Calculated properties

the intermediate in the aqueous cleavage of the Ge-Ge bond of Ge(GeH3)(OH)2-GeH3 (a cluster model of germanium) by HF (1 further explicit water, etchant at 1 mol/L, direct path with no adduct; at this point: with the bond broken and a new group on the center) was studied in ωB97M-V/SMD//B3LYP-D4, where its IAO partial charge of the central Ge equals 1.40 e, its q<sub>IAO</sub>(leaving Ge) equals -0.34 e and its Wiberg bond order of the new Ge–F bond equals 0.61.
Within ωB97M-V/SMD//B3LYP-D4, the second intermediate in the aqueous oxidation of the Ge-Ge bond of Ge(OH)F2-GeH3 (a cluster model of germanium) by H2O2 (3 further explicit waters, etchant at 1 mol/L, multistep oxidation; at this point: with the bond broken and nothing in its place) is found to have an IAO partial charge of the central Ge of 0.99 e and a q<sub>IAO</sub>(leaving Ge) of 0.83 e.
the fourth transition state in the aqueous oxidation of the Ge-Si bond of Ge(SiH3)2(OH)-SiH3 (a cluster model of SiGe) by H2O2 with F⁻ (3 further explicit waters, etchant at 1 mol/L, its parts already together, multistep oxidation; at this point: Si-F breaks) was studied in ωB97M-V/SMD//B3LYP-D4, where its IAO partial charge of the central Ge equals -0.09 e and its q<sub>IAO</sub>(leaving Si) equals 1.01 e.
Within ωB97M-V/SMD//B3LYP-D4, the third transition state in the aqueous cleavage of the Ge-Ge bond of GeH(GeH3)(OH)-GeH3 (a cluster model of germanium) by NH2O⁻ (3 further explicit waters, etchant at 1 mol/L, associative path; at this point: H transfer) is found to have an IAO partial charge of the central Ge of 1.02 e and a q<sub>IAO</sub>(leaving Ge) of -0.08 e.
the second intermediate in the aqueous cleavage of the Ge-Ge bond of Ge(OGeH3)2(GeH3)-GeH3 (a cluster model of germanium under its native oxide) by F⁻ (3 further explicit waters, etchant at 1 mol/L, direct path with no adduct; at this point: with the bond broken and a new group on the center) was studied in ωB97M-V/SMD//B3LYP-D4, where its IAO partial charge of the central Ge equals 1.34 e, its q<sub>IAO</sub>(leaving Ge) equals -0.41 e and its Wiberg bond order of the new Ge–F bond equals 0.47.